hexagonal Ta2NbN3 (space group P-6m2, no. 187) was studied in r²SCAN, where its mean density of states in a window of roughly ±0.4 eV centred on E_F equals 0.251 states/eV per atom.